Computed values

Within TASK on r2SCAN geometries, Sb-doped rutile GeO2 (P42/mnm) with 6.25% of the Ge sites substituted (2.2×10²¹ cm⁻³) (periodic array of neutral dopants, at the undoped r2SCAN lattice, no spin-orbit coupling) (remark: the same calculation in HSE06 missed its lab check) is found to have a theoretical change in Eg on adding as many electrons to the undoped host in jellium of -0.020 eV, an absorption-edge upshift ΔE (undoped host + jellium, same electron concentration n) of 1.791 eV, an electron effective mass from the plasma frequency (undoped host in jellium, same n) of 0.559 m_0 and an unscreened ħω_p (undoped host, same electron count, jellium background) of 2.35 eV. AlAs (F-43m) with Ge on 6.25% of the As sites (1.4×10²¹ cm⁻³) (periodic array of neutral dopants, at the undoped r2SCAN lattice, no spin-orbit coupling) was studied in r²SCAN (remark: the same calculation in HSE06 missed its lab check), where its theoretical host band gap change from the same number of free holes alone (jellium countercharge, no dopant atoms) equals 0.049 eV, its hole optical mass in the jellium-doped pure host at equal carrier density equals 0.583 m_0 and its unscreened plasma energy of the undoped host at the same hole concentration with a jellium background equals 1.80 eV. bulk BP (F-43m) in which Ge substitutes for 6.25% of the P (N_Ge = 2.7×10²¹ cm⁻³) (periodic array of neutral dopants, at the undoped r2SCAN lattice, no spin-orbit coupling) was studied in TASK on r2SCAN geometries (remark: the same calculation in HSE06 missed its lab check), where its theoretical host band gap change from the same number of free holes alone (jellium countercharge, no dopant atoms) equals 0.040 eV, its hole optical mass in the jellium-doped pure host at equal carrier density equals 0.404 m_0 and its unscreened plasma energy of the undoped host at the same hole concentration with a jellium background equals 3.02 eV. bulk AlSb (F-43m) in which C substitutes for 6.25% of the Sb (N_C = 1.1×10²¹ cm⁻³) (periodic array of neutral dopants, at the undoped r2SCAN+rVV10 lattice, no spin-orbit coupling) was studied in TASK on r2SCAN geometries (remark: the same calculation in HSE06 missed its lab check), where its theoretical host band gap change from the same number of free holes alone (jellium countercharge, no dopant atoms) equals 0.039 eV, its hole optical mass in the jellium-doped pure host at equal carrier density equals 0.437 m_0 and its unscreened plasma energy of the undoped host at the same hole concentration with a jellium background equals 1.84 eV. magnesium-doped InSb (F-43m) with a dopant concentration of 2.3×10²⁰ atoms/cm³ (1.56% of the indium replaced) (periodic array of neutral dopants, at the undoped r2SCAN+rVV10 lattice, no spin-orbit coupling) was studied in LAK on r2SCAN geometries (remark: the same calculation in HSE06 missed its lab check), where its theoretical host band gap change from the same number of free holes alone (jellium countercharge, no dopant atoms) equals -0.001 eV, its shift of the absorption edge to higher energy in the dopant-free host with the same number of holes in jellium equals 0.268 eV, its hole optical mass in the jellium-doped pure host at equal carrier density equals 0.371 m_0 and its unscreened plasma energy of the undoped host at the same hole concentration with a jellium background equals 0.915 eV. MoTe2 (2H polytype, P63/mmc) containing 5.4×10²⁰ Sb atoms per cm³ on 2.08% of its Te lattice sites (bulk layered crystal, periodic array of neutral dopants, at the undoped r2SCAN+rVV10 lattice, no spin-orbit coupling) was studied in r2SCAN on r2SCAN+rVV10 geometries (remark: the same calculation in HSE06 missed its lab check), where its theoretical host band gap change from the same number of free holes alone (jellium countercharge, no dopant atoms) equals 0.005 eV. Si3Ge (P-4m2) with As on 1.04% of the Si sites (3.8×10²⁰ cm⁻³) (ordered alloy, periodic array of neutral dopants, site beside 2 Si and 2 Ge, at the undoped r2SCAN lattice, site symmetry mm2, no spin-orbit coupling) was studied in HSE06 on r2SCAN geometries (remark: this method missed its lab check; another form is close in energy, and other methods may prefer it), where its theoretical change in Eg on adding as many electrons to the undoped host in jellium equals -0.017 eV. Within TASK on r2SCAN geometries, Ce-doped ZnO (P63mc, 2.78% of Zn sites substituted, 1.2×10²¹ cm⁻³) (periodic array of neutral dopants, at the undoped r2SCAN lattice, site symmetry m, no spin-orbit coupling) (remark: the same calculation in HSE06 missed its lab check; another form is close in energy, and other methods may prefer it) is found to have a theoretical change in Eg on adding as many electrons to the undoped host in jellium of -0.068 eV, an absorption-edge upshift ΔE (undoped host + jellium, same electron concentration n) of 1.225 eV, an electron effective mass from the plasma frequency (undoped host in jellium, same n) of 0.458 m_0 and an unscreened ħω_p (undoped host, same electron count, jellium background) of 1.88 eV. γ-InSe:P (R3m) with 3.12% of Se replaced by P (5.3 × 10^20 cm^-3) (bulk layered crystal, periodic array of neutral dopants, site beside 3 In (in its layer's lower half, along z), at the undoped r2SCAN+rVV10 lattice, site symmetry 3m, no spin-orbit coupling) was studied in LAK on r2SCAN+rVV10 geometries (remark: the same calculation in HSE06 missed its lab check; another form is close in energy, and other methods may prefer it), where its theoretical host band gap change from the same number of free holes alone (jellium countercharge, no dopant atoms) equals 0.011 eV, its shift of the absorption edge to higher energy in the dopant-free host with the same number of holes in jellium equals 0.608 eV, its hole optical mass in the jellium-doped pure host at equal carrier density equals 0.562 m_0 and its unscreened plasma energy of the undoped host at the same hole concentration with a jellium background equals 1.14 eV. Within r²SCAN, W-doped MgZnO2 (Pmc2₁) with 3.12% of the Mg sites replaced by W (6.6×10²⁰ cm⁻³) (ordered alloy, periodic array of neutral dopants, at the undoped r2SCAN lattice, site symmetry m, no spin-orbit coupling) (remark: the same calculation in HSE06 missed its lab check; another form is close in energy, and other methods may prefer it) is found to have a theoretical change in Eg on adding as many electrons to the undoped host in jellium of -0.014 eV, an absorption-edge upshift ΔE (undoped host + jellium, same electron concentration n) of 0.747 eV, an electron effective mass from the plasma frequency (undoped host in jellium, same n) of 0.438 m_0 and an unscreened ħω_p (undoped host, same electron count, jellium background) of 1.44 eV. cubic ZnS (F-43m) with Al on 3.12% of the Zn sites (8.0×10²⁰ cm⁻³) (periodic array of neutral dopants, at the undoped r2SCAN lattice, no spin-orbit coupling) was studied in r²SCAN (remark: the same calculation in HSE06 missed its lab check), where its theoretical change in Eg on adding as many electrons to the undoped host in jellium equals -0.018 eV. ZnO (P63mc) with Ti on 1.39% of the Zn sites (5.9×10²⁰ cm⁻³) (periodic array of neutral dopants, at the undoped r2SCAN lattice, no spin-orbit coupling) was studied in TASK on r2SCAN geometries (remark: the same calculation in HSE06 missed its lab check), where its theoretical change in Eg on adding as many electrons to the undoped host in jellium equals -0.061 eV, its absorption-edge upshift ΔE (undoped host + jellium, same electron concentration n) equals 1.230 eV, its electron effective mass from the plasma frequency (undoped host in jellium, same n) equals 0.458 m_0 and its unscreened ħω_p (undoped host, same electron count, jellium background) equals 1.88 eV. Within LAK on r2SCAN geometries, Cl-doped rutile GeO2 (P42/mnm) with 1.04% of the O sites substituted (7.5×10²⁰ cm⁻³) (periodic array of neutral dopants, at the undoped r2SCAN lattice, no spin-orbit coupling) (remark: the same calculation in HSE06 missed its lab check) is found to have a theoretical change in Eg on adding as many electrons to the undoped host in jellium of 0.003 eV, an absorption-edge upshift ΔE (undoped host + jellium, same electron concentration n) of 1.027 eV, an electron effective mass from the plasma frequency (undoped host in jellium, same n) of 0.415 m_0 and an unscreened ħω_p (undoped host, same electron count, jellium background) of 1.57 eV. Sc-doped InGaZnO4 (R3m, 11.1% of Zn sites substituted, 1.4×10²¹ cm⁻³) (crystal with Ga and Zn in separate layers, periodic array of neutral dopants, at the undoped r2SCAN lattice, no spin-orbit coupling) was studied in r²SCAN (remark: the same calculation in HSE06 missed its lab check), where its theoretical change in Eg on adding as many electrons to the undoped host in jellium equals -0.002 eV, its absorption-edge upshift ΔE (undoped host + jellium, same electron concentration n) equals 1.355 eV, its electron effective mass from the plasma frequency (undoped host in jellium, same n) equals 0.465 m_0 and its unscreened ħω_p (undoped host, same electron count, jellium background) equals 2.01 eV. In2O3 (Ia-3) with Pb on 1.56% of the In sites (4.8×10²⁰ cm⁻³) (periodic array of neutral dopants, site beside 6 O, at the undoped r2SCAN lattice, site symmetry 2, no spin-orbit coupling) was studied in r²SCAN (remark: the same calculation in HSE06 missed its lab check; another form is close in energy, and other methods may prefer it), where its theoretical change in Eg on adding as many electrons to the undoped host in jellium equals -0.009 eV, its absorption-edge upshift ΔE (undoped host + jellium, same electron concentration n) equals 0.846 eV, its electron effective mass from the plasma frequency (undoped host in jellium, same n) equals 0.329 m_0 and its unscreened ħω_p (undoped host, same electron count, jellium background) equals 1.41 eV. bulk GaSb (F-43m) in which Be substitutes for 6.25% of the Ga (N_Be = 1.1×10²¹ cm⁻³) (periodic array of neutral dopants, at the undoped r2SCAN+rVV10 lattice, no spin-orbit coupling) was studied in HSE06 on r2SCAN geometries (remark: this method missed its lab check), where its theoretical host band gap change from the same number of free holes alone (jellium countercharge, no dopant atoms) equals -0.028 eV, its shift of the absorption edge to higher energy in the dopant-free host with the same number of holes in jellium equals 0.669 eV, its hole optical mass in the jellium-doped pure host at equal carrier density equals 0.349 m_0 and its unscreened plasma energy of the undoped host at the same hole concentration with a jellium background equals 2.08 eV. Within LAK on r2SCAN geometries, MgZnO2 (Pmc21) with Ce on 3.12% of the Mg sites (6.6×10²⁰ cm⁻³) (ordered alloy, periodic array of neutral dopants, at the undoped r2SCAN lattice, no spin-orbit coupling) (remark: the same calculation in HSE06 missed its lab check) is found to have a theoretical change in Eg on adding as many electrons to the undoped host in jellium of -0.004 eV, an absorption-edge upshift ΔE (undoped host + jellium, same electron concentration n) of 0.742 eV, an electron effective mass from the plasma frequency (undoped host in jellium, same n) of 0.440 m_0 and an unscreened ħω_p (undoped host, same electron count, jellium background) of 1.44 eV. bulk ZnTe (F-43m) in which Sb substitutes for 6.25% of the Te (N_Sb = 1.1×10²¹ cm⁻³) (periodic array of neutral dopants, at the undoped r2SCAN+rVV10 lattice, no spin-orbit coupling) was studied in TASK on r2SCAN geometries (remark: the same calculation in HSE06 missed its lab check), where its theoretical host band gap change from the same number of free holes alone (jellium countercharge, no dopant atoms) equals 0.024 eV, its shift of the absorption edge to higher energy in the dopant-free host with the same number of holes in jellium equals 0.474 eV, its hole optical mass in the jellium-doped pure host at equal carrier density equals 0.542 m_0 and its unscreened plasma energy of the undoped host at the same hole concentration with a jellium background equals 1.68 eV.